Calculated properties

BeCl4Na2 (Cmcm) | GGA-PBE | total magnetic moment per atom: 0.0 Bohr magnetons per atom
AuCdSn (F-43m) | r2SCAN meta-GGA | crystal density: 10.11 g cm⁻³ | signed distance to the hull of all other phases (positive above): -43 meV per atom | crystal binding energy relative to isolated atoms: 2.78 eV atom⁻¹ | D(E_F): 0.29 per eV per atom
ClCrS (P1) | GGA-PBE | highest magnetic moment on any atom: 2.75 μ_B | saturation magnetisation μ_0M_s: 0.57 T | FM stabilisation energy against the most favourable competing order: 13 meV per magnetic atom
Cu2Fe3F10 (C2/m) | r2SCAN+U | total magnetic moment per atom: 0.0 Bohr magnetons per atom
Bi2Cl3O4P (P21/m) | r2SCAN+rVV10 | V/N: 19 A^3/atom
BaReO3Cl3 (P21) | r2SCAN+rVV10 | calculated direct band gap: 2.86 eV
F4MoNa (P21/c) | a study of an altermagnet's splitting in HSE06 (with r2SCAN's k-mesh correction) | mean AM spin splitting at the HSE06 level: 0.015 eV
Mg13Ni2Pb2 (Immm) | r2SCAN meta-GGA | crystal density: 3.88 g cm⁻³ | signed distance to the hull of all other phases (positive above): 56 meV per atom | crystal binding energy relative to isolated atoms: 2.24 eV atom⁻¹ | D(E_F): 0.42 per eV per atom
F3W (Fd-3m) | r2SCAN+U | calculated direct band gap: 3.77 eV
ISe2Tl5 (I4/mcm) | HSE06 hybrid DFT | calculated band-gap energy: 1.0 eV
AlCu2NaP2 (Ibam) | vdW-DF3-opt2 | total magnetic moment per atom: 0.0 Bohr magnetons per atom
Tl4NpO5 (I4/m) | r2SCAN meta-GGA | V/N: 19 A^3/atom